First-principles data

[rev-vdW-DF2] WMo3Te8 [Pmm2], +1% uniaxial strain along [001]: energy relative to the unstrained cell = 0.876 meV/atom, uniaxial stress, positive in tension = 1.153 GPa
[PET-MAD-S 1.6 (machine-learned potential)] MgHgZn3Te5 [R3m] (remark: without LO-TO splitting): highest zone-center phonon = 286 cm⁻¹
[MACE-MPA-0 (machine-learned potential)] TiV2W3N6 [Imm2], uniaxially strained by +1.5% along [001]: volume = 9.5 Å³ per atom
[MACE-MPA-0 (machine-learned potential)] Fe5Co4Pd [P4/mmm]: elastic constant C44 = 122.4 GPa, Poisson's ratio (Hill average) = 0.314, longitudinal speed of sound in a polycrystal = 5.946 km/s, transverse speed of sound in a polycrystal = 3.096 km/s, elastic Debye temperature = 448.5 K
[DFT (PBEsol)] Mg6S4TeSe [P3], -2.4% (0001) biaxial strain: strain normal to the (0001) plane = 2.457 %
[PET-OMat-S (machine-learned potential)] ScNbGe4 [I422]: elastic constant C44 = 59.06 GPa
[HSE06@PBE] 6H-zinc monosulfide [P63mc]: calculated smallest direct gap = 3.449 eV; vs measured: band gap = 3.84 eV (6H)
[DFT (PBE)] WS3 (tungsten(VI) sulfide) [P6/mmm], 4 GPa: density of states within about 0.4 eV of the Fermi level = 0.517 states/eV per atom